- rhombohedral FeCoPtNi (space group R3m, no. 160): PET-OMat-S (machine-learned potential) (remark: doubtful: the cell and its end members may not have kept one structure) E_mix (ref. FeCo2Ni and FePt2Ni, both R3m) 37.13 meV atom⁻¹